β-silicon nitride [#176], zirconium substituting for silicon, charge -1, spin 1/2, about Cs symmetry, nucleus: Zr with 5 N at 2.02 to 2.70 Å, part of the defect and with the most spin by DFT-HSE06 (remark: hardly checked against measurements for such a metal; much of the isotropic part may be the PAW potential's error; the isotropic part is numerically unsure by about 3 MHz; the orbital term is left out, and may be large; the isotropic part lacks core polarization) → ⁹¹Zr isotropic hyperfine coupling constant 39.9 MHz
a 6-atom Sb cluster on TiN(111), with a full layer of NH in the places of the next N, lowest form found, unreacted with the surface by r2SCAN+rVV10 (remark: this method missed its lab check; an idealized termination) → E_b/n relative to isolated adatoms (positive = attractive) 2.03 eV, adatom detachment energy (one atom, final state an isolated adatom) 2.12 eV, average energy per atom needed to remove all atoms of the cluster from the surface to vacuum as free atoms 2.40 eV, energy cost of dividing into two surface-bound clusters with 4 and 2 atoms 1.26 eV, energy cost of dividing into two surface-bound clusters with 3 and 3 atoms 1.87 eV
aqueous cleavage of the Si-O bond of SiF2-O in the ring SiF2O(SiH2O)2 (a cluster model of strained SiO2) by HF with H3O⁺, with 3 extra water molecules treated explicitly, 1 mol L⁻¹ preassembled etchant, via an associative pathway by B3LYP-D4/C-PCM (remark: this method missed its lab check) → Gibbs energy change at 25 °C on going from the structure at the foot of the ωB97M-V barrier to the one at its top 58.6 kJ mol⁻¹
3C-SiC [F-43m], interstitial O, with the pure elements as reservoirs by DFT-HSE06 (remark: a lower state may be missing; not checked against measurements) → defect formation energy with E_F halfway between the VBM and CBM 1.30 eV, most stable charge state with the Fermi level at midgap 0.00 e, defect formation energy at the valence band maximum (q = 0) 1.30 eV
near-interface oxygen vacancy in a-Al2O3/a-InGa3Zn2O8, 3.9 Å deep in the a-InGa3Zn2O8 layer measured from interface 2, bonded to 2 Ga and 1 Zn by TASK (remark: one site in one model; a lower structure may be missing; the same calculation in HSE06 missed its lab check) → E_t − E_v (+2/0), a-InGa3Zn2O8 1.71 eV
Si–C bond cleavage by aqueous F⁻ in the low-k organosilicate cluster model SiF3-CH3, 1 further explicit water, etchant at 1 mol/L, associative path by PBE0-D3(BJ)/SMD//B3LYP-D4 (remark: this method missed its lab check; the vibrations don't confirm a saddle; with so few waters the separated reactants lie too high, so the etchant seems too reactive) → relative free energy of TS2 at 25 °C (Si-O bond formation, separated reactants taken as zero) 1.1 kJ mol⁻¹
Cl at the [001] Σ13 (320) symmetric tilt grain boundary in fcc Cu, A = 0.69 nm² per solute by DFT-PBEsol (remark: the same calculation in r2SCAN missed its lab check) → minimum segregation energy over all sites, relative to a substitutional site in bulk Cu (negative if bound) -0.88 eV
C on Si's site near the interface of SiO2 on 4H-SiC(1-100), 2.8 Å into the 4H-SiC from interface 1, at a site bonded to 4 C by DFT-r2SCAN (remark: one site in one model; not converged with the cell's size; the same calculation in HSE06 missed its lab check) → U_eff (q = -1) 0.08 eV
single Co adatom on suspended graphene with one C vacancy, biaxially stretched by 4%, adsorption geometry, 71-atom sheet under periodic boundary conditions by r2SCAN+rVV10 → work function Φ from the vacuum level on the atom's side 4.43 eV
pseudomorphic osmium on nickel (110) by r2SCAN+rVV10 (remark: this method missed its lab check on wetting) → energy per atom to add ML 1, referenced to strain-free bulk metal (negative if wetting) 1.22 eV, incremental formation energy per atom of layer 2 vs. unstrained bulk metal 0.78 eV, incremental formation energy per atom of layer 3 vs. unstrained bulk metal 1.12 eV, change in surface energy on adding the first monolayer, relative to the bulk metal 2.30 J/m^2, monolayer binding energy per adatom, relative to atoms in vacuum, for the first ML (> 0 if bound) 7.34 eV, overlayer-to-subsurface energy difference per atom, E_sub − E_surf, for the first ML capped by one substrate layer -0.60 eV
3R-MoS2 [R3m], B on Mo's site by DD-RSH-CAM (remark: this method missed its lab check) → maximum stable charge state 0.00 e, lowest charge state that is stable -2 e
wurtzite-structure AlN containing 25 at.% beryllium and 25 at.% hafnium relative to total cations, zero pressure, one Al24Be12Hf12N48 SQS, single-domain state by r2SCAN+rVV10 (remark: not checked against measurements) → C11 259 GPa, C12 128 GPa, C13 119 GPa, C33 244 GPa, C44 105 GPa
corundum (alumina), yttrium substituting for aluminum, q = +1, S = 1/2, approximately C1 symmetry by DFT-HSE06 → integrated spin density summed over all Al sites -0.02 electrons, integrated spin density summed over all O sites 1.01 electrons, integrated spin density summed over all Y sites 0.01 electrons
Hf2Si2O5N2 glass, reaction Hf-O + H2O → Hf-OH + H-O of one molecule with one Hf-O bond, for one 1.96 Å Hf–O bond selected for low product energy, attacked Hf coordinated by 6 O, leaving O by 2 Hf, Hf–O–Hf angle 147° by r2SCAN+rVV10 (remark: barely checked against measurements; a learned potential made the glass; other bonds change too; probably about 0.2 eV too low, to judge by coupled cluster on molecules; the search is unsure in glasses with a metal; the attacked bond doesn't fully break) → transition state energy E_TS (referenced to the free gas and pristine glass) -0.74 eV, E_a (from the molecule's lowest state next to the bond) 1.09 eV
a-InGaZnO (In:Ga:Zn = 1:1:4), O atom (bonded to 1 In, 1 Ga and 2 Zn; 3.05 Å from the defect) at interstitial H (charge -1; as H on metal; nearest metals Zn at 1.7 Å, Zn at 1.7 Å, In at 2.8 Å, Ga at 3.0 Å and Zn at 3.4 Å) by DFT-r2SCAN (remark: not checked against measurements; a learned potential made the glass; usually not the lowest form at this charge; without the cell's charged background, about 0.2 eV higher per unit of positive charge; with the core hole its sign may differ) → initial-state O 1s binding energy relative to the average for oxygen in the defect-free film 0.42 eV, initial-state ΔBE(O 1s) vs. the same atom without the defect -0.06 eV
InGaZnO4 in the amorphous phase, Zn atom (with a share of the trapped electrons; neighbours O at 1.99, 2.04, 2.04 and 2.19 Å; nearest metal In at 2.67 Å; 2.19 Å from the defect) at an O vacancy holding one H (charge -1; as H on metal; the missing O was bonded to 2 In, 1 Ga and 1 Zn; nearest metals In at 2.1 Å, Ga at 2.1 Å, Zn at 2.2 Å, In at 2.3 Å and Zn at 3.3 Å) by LAK on r2SCAN geometries (remark: such values missed their lab check; a learned potential made the glass; it may ionize in a larger cell; metals trap two of the electrons, and in HSE06 such forms are almost never as stable as charge +1) → QCC C_Q for Zn-67 9.7 MHz, asymmetry parameter η of the electric field gradient tensor 0.45